{"compound": "Sr₂RuNbO₆", "space_group": "I4/m", "method": "r²SCAN", "volume [Å³/atom]": 13}